DFT results

(110) chalcopyrite CuGaTe2 surface / r2SCAN+rVV10 / ionization energy: 4.9 eV
(201) YAlGeO5 surface in Pbam, No. 55 / r2SCAN meta-GGA / ionization energy: 7.0 eV
Sr2CaTeO6 in P21/c, (011) surface / r2SCAN meta-GGA / ionization energy: 3.8 eV
CuMg2AlSe4 in Pmn21, (110) surface / r2SCAN+rVV10 / ionization energy: 5.4 eV
(100) GaCrO3 surface in C2/m, No. 12 / r2SCAN meta-GGA / ionization energy: 5.4 eV
(010) Ga5P3Se3 surface in Cc, No. 9 / r2SCAN+rVV10 / ionization energy: 5.8 eV
(01-12) LaAuO2 surface in R-3m, No. 166 / r2SCAN meta-GGA / ionization energy: 4.8 eV
(010) Na2ZnSi2O6 surface in C2/c, No. 15 / r2SCAN meta-GGA / ionization energy: 5.3 eV
(120) Ni5GeO4(BO3)2 surface in Pmc21, No. 26 / r2SCAN+U / ionization energy: 4.8 eV
LaAsP4 in P21/m, (100) surface / r2SCAN meta-GGA / ionization energy: 4.3 eV
(010) LiCuCO3 surface in Ibca, No. 73 / r2SCAN meta-GGA / ionization energy: 5.2 eV
SbCl5 in P63/mmc, (10-10) surface / r2SCAN+rVV10 / ionization energy: 7.9 eV
InNb3O9 in Pc, (010) surface / r2SCAN+rVV10 / ionization energy: 7.3 eV
(100) AgPtPS2 surface in P21/c, No. 14 / r2SCAN+rVV10 / ionization energy: 5.7 eV
(110) K2ZnGeTe4 surface in I-42m, No. 121 / r2SCAN meta-GGA / ionization energy: 3.3 eV
(001) Rb2Sb4S7 surface in P21/c, No. 14 / r2SCAN meta-GGA / ionization energy: 4.6 eV